Simulation summary

r2SCAN0 run on ScZrNbSi3O12 (I4_1md, No. 109) finished: computed E_g (direct) = 5.58 eV, computed E_g (with SOC) = 5.37 eV, crystallographic density D_x = 4.48 g/cm3, energy relative to the most stable decomposition products = 46 meV per atom
HSE06 hybrid DFT run on Pb3MgSe4 (R-3m, No. 166) finished: computed band gap = 0.68 eV
r2SCAN meta-GGA run on CaRh (Pm-3m, No. 221) finished: formation energy from the elements = -0.27 eV/atom
r2SCAN meta-GGA run on La3Mg3Ni2Rh (P-62m, No. 189) finished: net magnetic moment μ = 0.00 μB per atom
r2SCAN meta-GGA run on ZnSnTeO6 (P312, No. 149) finished: crystallographic density D_x = 6.43 g/cm3, atomisation energy per atom = 4.07 eV/atom
r2SCAN meta-GGA run on TaCo (C2, No. 5) finished: formation energy from the elements = -0.09 eV/atom
r2SCAN meta-GGA run on K2ZnTe2 (Ibam, No. 72) finished: volume per atom = 35.7 A^3/atom
GGA-PBEsol run on CsSc3Zr2N6 (P-3m1, No. 164) finished: volume per atom = 13.1 A^3/atom
r2SCAN meta-GGA run on NiW4S8 (P6_3mc, No. 186) finished: volume per atom = 17.3 A^3/atom
r2SCAN+rVV10 run on ilmenite-type LiAsO3 (R-3, No. 148) finished: splitting between the lowest and next conduction bands at the conduction band minimum = 1.99 eV, smallest energy separation to the next band among states near the valence band maximum = 0.00 eV, effective hole mass m_h* along the direction of smallest mass = 3.11 mₑ, hole effective mass in the heaviest direction = 6.39 mₑ, magnitude of the exchange splitting of the valence band edge = 0.00 eV, splitting between the top two valence bands at the VBM = 0.14 eV
r2SCAN meta-GGA run on NaRh2O4 (Pmmn, No. 59) finished: net magnetic moment μ = 0.00 μB per atom
r2SCAN, from the Fermi surface run on cubic Laves phase LaAl2 (Fd-3m) finished: average plasma frequency ω_p = 3.84 eV